DFT results

At the r²SCAN+rVV10//rev-vdW-DF2 level, Si-terminated PtSi(011) slab (axes b < a < c) carrying adsorbed PtF5 (remark: the same calculation in rev-vdW-DF2 missed its lab check on binding energies; some starts fell apart, so it may be short-lived) shows a harmonic free energy of adsorption at 10 Pa (200 °C) of -5.73 eV, a harmonic free energy of adsorption at 10 Pa (300 °C) of -5.46 eV and a harmonic free energy of adsorption at 10 Pa (400 °C) of -5.20 eV.

According to RPBE//rev-vdW-DF2, CH3C(CH2)CCH* on mixed Ru/Si-terminated RuSi(110) (CsCl structure) (remark: the same calculation in rev-vdW-DF2 missed its lab check on binding energies) has a harmonic free energy of adsorption at 10 Pa (200 °C) of 0.58 eV, a harmonic free energy of adsorption at 10 Pa (300 °C) of 0.90 eV and a harmonic free energy of adsorption at 10 Pa (400 °C) of 1.22 eV.